First-principles data

Within r²SCAN, the neutral point defect V$_{N}$ (site 4 of 4) in SrMg$_{3}$SnN$_{4}$ (Cm) (27-site supercell) is found to have an average outward displacement of the defect's nearest neighbors of 0.016 Å and a max. displacement of host atoms of 0.214 Å.